Computed values

[r2SCAN] a-InGaZnO4 (cooling rate 3 K/ps), O atom (bonded to 1 In, 1 Ga and 1 Zn; 2.51 Å from the defect) at an O vacancy holding one H (charge -1; as H on metal; the missing O was bonded to 1 In, 1 Ga and 1 Zn; nearest metals Ga at 1.6 Å, In at 1.9 Å, Zn at 1.9 Å, Ga at 3.2 Å and In at 3.5 Å) (remark: such values missed their lab check; a learned potential made the glass; metals trap two of the electrons, and in HSE06 such forms are almost never as stable as charge +1; includes a lasting rearrangement of the glass; the sign means little, as η is near 1): quadrupole coupling C_Q of ¹⁷O = -3.43 MHz, field-gradient asymmetry η = 0.95
[r2SCAN] α-niobium dioxide (I4_1/a), C_i defect (remark: this charge state isn't settled): distance from the C atom to its nearest neighbour, O (charge +6) = 1.46 Å, distance from the C atom to its nearest neighbour, O (charge +4) = 1.47 Å, distance from the C atom to its nearest neighbour, O (charge +2) = 1.45 Å, distance from the C atom to its nearest neighbour, Nb (charge 0) = 2.11 Å
[PBEsol] zinc-blende ZnS, Cl_i defect, ground-state configuration along the migration path (remark: not checked against measurements): isotropic principal value of the elastic dipole (positive if it expands the crystal) (charge -1, Fermi level at the valence band top) = 12.7 eV
[RPBE//r2SCAN+rVV10] amorphous-state HfOF2, reaction Hf* + 4 F* + 4 H2(g) → Hf vacancy + HfH4(g) + 4 HF(g) at a top Hf atom (originally bonded to 6 F), 1.39 nm² supercell (remark: r2SCAN+rVV10 missed its lab check on which materials etch; one site of one small amorphous model): overall reaction energy per atom removed = 9.70 eV
[ωB97M-V//ωB97X-D3(BJ)] BBr3 + SiF2 → BBr2SiBrF2 (insertion, gas phase): Eckart tunneling factor at the highest transition state (100 °C) = 1, Eckart tunneling factor at the highest transition state (200 °C) = 1, Eckart tunneling factor at the highest transition state (300 °C) = 1, Eckart tunneling factor at the highest transition state (400 °C) = 1
[HSE06] hexagonal gallium nitride, Li_Ga-Sc_Ga pair, spin magnetic moments of 2 and 1 μB in charge states 0 and -1, respectively (remark: the spin is unsure; the carrier changes its orbital on the way; from an extrapolated curve; such barriers missed their lab check, and real ones can be far lower): Marcus capture barrier (electron capture at charge 0) = 1.74 eV, classical capture barrier from the configuration-coordinate curves (hole capture at charge -1) = 0.01 eV, Marcus capture barrier (hole capture at charge -1) = 0.00 eV
[r2SCAN+rVV10] bilayer of GaSe-type Ga2SeTe (Se-Ga-Ga-Te from the bottom) with its upper layer shifted 5/12 of the cell's long diagonal from AbbA AccA stacking, sites lettered from the bottom, anions in capitals, AbbA BaaB is at 1/3 (remark: not checked against measurements): energy relative to AbbA BaaB stacking = 8.54 meV per unit cell, interlayer spacing between the facing atomic planes = 3.510 Å, electrostatic potential step (vacuum above minus below) = 688.4 mV
[HSE06 ΔSCF on r2SCAN+rVV10 geometries] α-cristobalite SiO2(101) with 4.9 single silanols per nm², O atom (in C12H14O3Y; bonded to 2 O) of the adsorbed product of the step O-Y(MeCp)2* + O3 → O-Y(MeCp)(MeCpO3)* (earlier: Y(MeCp)3 binds at O-H and loses MeCp as MeCpH), coverage 0.61 per nm² (remark: not checked against measurements; the product may have lower forms; less sure, as electrons probably drifted into a level that the hole pulls down): core-level O 1s binding-energy shift (relative to O bonded to 2 O in gaseous O3) = -7.46 eV
[HSE06] cubic Sc2O3 (Ia-3), N on O's site next to N on O's site, in its lowest form at each charge (remark: not checked against measurements): transition level above valence band (+2/+1) = 2.75 eV, pressure coefficient of the transition level's height above the valence band (+2/+1) = -22 meV/GPa, pressure coefficient of the transition level's depth below the conduction band (+2/+1) = 30 meV/GPa
[r2SCAN] amorphous oxide with a metal composition of In:Ga:Zn = 5:1:3, 96 O atoms, melt-quench model no. 6, without defects (remark: not checked against measurements; a learned potential made the glass): mean initial-state O 1s binding-energy shift (of the 4 bonded to 1 In and 3 Zn, relative to the mean of all) = -0.20 eV
[rev-vdW-DF2] β-Si3N4(0001) covered with NH2 (6.0 nm⁻²) and NH (6.0 nm⁻²), band of the Si-N stretch of NH2 bonded to Si (mixed with the motion of the slab's own bonds; 4 modes per cell) at the reacting site before the step Ru(chd)(CO)3 → Ru(chd)(CO)2* + CO (chd = 1,3-cyclohexadiene), 1.5 nm² surface cell: mean length of the stretching bonds = 1.741 Å
[rev-vdW-DF2] single-atom Zn on CH3-saturated Si(111) (one CH3 per top-layer Si), before reaction with the surface (remark: the same calculation in r2SCAN+rVV10 missed its lab check): binding energy against the free atom (positive if bound) = 0.09 eV
[LDA] perovskite (BaTiO3)_8 containing 1 Ba-site La and 1 Ti-site Sc, single quasirandom supercell, fully relaxed at zero pressure, R3m phase, pseudocubic lattice parameters a ≤ b ≤ c (remark: not checked against measurements): lattice constant a = 3.954 Å, lattice constant b = 3.954 Å, lattice constant c = 3.954 Å, volume per formula unit = 61.82 Å³, mean bond angle at the anions that join octahedra = 173.6 degrees, largest deviation of a cell angle from 90° = 0.1 degrees
[r2SCAN+rVV10] pristine Al(111) slab, band of the symmetric Si-C stretch of CH3 bonded to Si (one mode per cell) at the reacting site after the step SiMe3* → SiMe2* + Me* (earlier: SiMe3(NMe2) dissociates at its bond to NMe2), 1.1 nm² surface cell (remark: not checked against measurements; the product may have lower forms): infrared intensity (per cell, field normal to the surface) = 11 km/mol
[ωB97X-D3(BJ)] gas-phase ligand exchange Rh(acac)(cod) + AlCl3 → Rh(cod)Cl + Al(acac)Cl2, acac: acetylacetonate, cod: 1,5-cyclooctadiene: Rh-Cl distance (new bond in the first product) = 2.27 Å, Rh-Cl Mayer bond order (new bond in the first product) = 0.83, Hirshfeld charge on the Rh in the first product = 0.36 e, Al-O distance (new bond in the second product) = 1.80 Å, Al-O Mayer bond order (new bond in the second product) = 1.56, Hirshfeld charge on the Al in the second product = 0.47 e
[r2SCAN with half a core hole] glassy Ga2O3, O atom (neighbours Ga at 1.79 Å (which has 4 O), Ga at 1.87 Å (5 O), Ga at 1.99 Å (6 O)), defect-free, melt-quenched sample 6, broadened by 1 eV, energy scale aligned to the experimental peak of ZnO (remark: such values missed their lab check; a learned potential made the glass): onset of the O K-edge absorption (where the cross-section reaches 0.25 Mb) = 533.03 eV, centroid of the O K-edge absorption (over 528 to 548 eV) = 539.60 eV, peak energy of the O K-edge absorption (1st of 2 peaks) = 534.9 eV, peak energy of the O K-edge absorption (2nd of 2 peaks) = 540.8 eV
[r2SCAN] trimolybdenum silicide (Pm-3n), P trapped at a vacancy of Mo (remark: not checked against measurements): log10 of the vacancies per host atom needed to trap half of the P (100 °C) = -85.6, log10 of the vacancies per host atom needed to trap half of the P (400 °C) = -47.7, log10 of the vacancies per host atom needed to trap half of the P (800 °C) = -30.1
[r2SCAN+rVV10] a free-standing (011) film of 8 cation layers cut from polar orthorhombic (Pca21) ZrO2, polar axis c, with 2 × (F⁻ added on the positive face and O replaced by F on the negative face) per 38 Å² cell (remark: not checked against measurements; the bare film is only metastable; it may have no barrier to the lower form; only metastable): change in ionisation energy from the bare film (from the bulk band edge, mean of both faces) = -0.05 eV
[r2SCAN+rVV10] an antiparallel bilayer of GaSe-type AlSe on PtSe2 in AbC AccA stacking, sites lettered from the bottom, anions in capitals, strained to a common lattice (remark: not checked against measurements): calculated band gap = 1.4 eV
[PBEsol] Si0.5Ge0.5(100)-(2×1), with one H on each dimer atom, band of the Si-H stretch of SiH bonded to three Ge (one mode per cell) at the reacting site before the step Si-H* + Hf(NEtMe)4 → Si-Hf(NEtMe)3* + HNEtMe, 1.2 nm² cell (remark: not checked against measurements; one random arrangement of the alloy; rough, from few k-points): infrared intensity (per cell, summed over both in-plane directions) = 15 km/mol
[rev-vdW-DF2//r2SCAN+rVV10] Ni(111) with an adatom, reaction Ni* + HCOOH(g) → Ni(HCOO)* + 0.5 H2(g) at the added Ni atom (originally bonded to 3 Ni), 1.30 nm² cell (remark: not checked against measurements): reaction energy of the ligand's uptake = -1.27 eV
[ωB97M-V//r2SCAN+rVV10] m-HfO2(-111) chlorinated to 9.2 Cl per nm², reaction Hf(OiPr)4* → Hf vacancy + Hf(OiPr)4(g) at a top Hf atom (originally bonded to 4 O and 3 Cl), 1.31 nm² supercell (remark: not checked against measurements; a state may be metastable; includes the strain of a crowded layer; may include a rearrangement of the surface): desorption energy of the etch product = 2.60 eV
[scalar-relativistic r2SCAN] lutetium–tantalum neutral-atom pair in isolation, lowest-lying state found, central collision (b = 0), energy in the centre-of-mass frame (remark: not checked against measurements; lacks spin-orbit coupling, which matters here): distance of closest approach (at 1 eV) = 1.918 Å, distance of closest approach (at 3 eV) = 1.821 Å, distance of closest approach (at 10 eV) = 1.639 Å, distance of closest approach (at 30 eV) = 1.436 Å, distance of closest approach (at 100 eV) = 1.187 Å
[r2SCAN+rVV10] regular Sn-Al bond with added 2 F near the interface of amorphous Al2O3 on SnO(001), at a depth of 0.7 Å in the SnO from interface 1 (remark: one site in one model; shallow levels aren't counted): stable charge across the gap of SnO = 0.00 e